Calculated properties

| formula | space group | method | result |
|---|---|---|---|
| Ba2Sn7 | R-3m, no. 166 | DFT-r2SCAN | average Ba Bader charge 1.24 e; average Sn Bader charge -0.35 e |
| Zr2Ru6C | Fm-3m, no. 225 | DFT-r2SCAN | average Zr Bader charge 1.67 e; average Ru Bader charge -0.41 e; average C Bader charge -0.91 e |
| Ti6Co2N | P21/c | DFT-r2SCAN | average Ti Bader charge 1.10 e; average Co Bader charge -2.35 e; average N Bader charge -1.91 e |
| AgSn3Se4 | Cmmm, no. 65 | r2SCAN+rVV10 | average Ag Bader charge 0.39 e; average Sn Bader charge 0.96 e; average Se Bader charge -0.82 e |